Computed values

HSE06 on r²SCAN+rVV10 geometries run on wurtzite-phase ZnO in which selenium occupies 8.33% of the anion positions, unstrained Zn₄₈O₄₄Se₄ supercell (remark: this method missed its lab check) finished: theoretical band gap (counting any defect levels) = 2.3 eV
HSE06 on r²SCAN+rVV10 geometries run on perovskite PbTiO3 with 6 Zr for Ti in 8 formula units, one quasi-random cell, stress-free, space group Cc (remark: not checked against measurements) finished: theoretical band gap = 3.9 eV
HSE06 on r²SCAN+rVV10 geometries run on wurtzite ZnO co-doped with Li (16.7% of cation sites) and Al (16.7% of cation sites), unstressed, one Zn₃₂Li₈Al₈O₄₈ SQS, uniform polarity inversion across the flat-layer hexagonal state finished: theoretical band gap (at the transition state) = 2.7 eV
LDA run on zinc blende Zn₀.₆₇Mg₀.₃₃O with S on 2.08% of the anion sites, unstressed, disorder represented by a single Zn₃₂Mg₁₆O₄₇S quasirandom cell (remark: the same calculation in HSE06 missed its lab check) finished: theoretical band gap (counting any defect levels) = 1.4 eV
HSE06 on r²SCAN+rVV10 geometries run on cubic zinc-blende GaN with 2.08% of the cations substituted by Li and 4.17% by Ti, unstressed, disorder represented by a single Ga₄₅Ti₂LiN₄₈ quasirandom cell (remark: this method missed its lab check) finished: theoretical band gap (counting any defect levels) = 2.8 eV
HSE06 run on tetragonal (P42/nmc) Hf₀.₅Zr₀.₅O₂:Y,Cl with Y at a cation-site fraction of 6.25% and Cl at an anion-site fraction of 3.12%, unstressed, disorder represented by a single Hf₁₅Zr₁₅Y₂O₆₂Cl₂ quasirandom cell (remark: not checked against measurements; the tetragonal cell is distorted, and is tetragonal only on average) finished: theoretical band gap (counting any defect levels) = 5.4 eV
HSE06 on r²SCAN+rVV10 geometries run on polar orthorhombic (Pca21) HfO₂ with N on 3.12% of the anion sites and compensating vacancies on 1.56% of the O sites, (111) film, -2% biaxial strain, Hf₃₂O₆₁N₂ supercell, uniform switching with O crossing the cation planes via Pbcm finished: theoretical band gap (at the transition state) = 4.2 eV
PBEsol run on cubic zinc-blende ZnO with 8.33% of the cations substituted by Na and 8.33% by Y, unstressed, disorder represented by a single Zn₄₀Na₄Y₄O₄₈ quasirandom cell (remark: the same calculation in HSE06 missed its lab check) finished: theoretical band gap (counting any defect levels) = 0.9 eV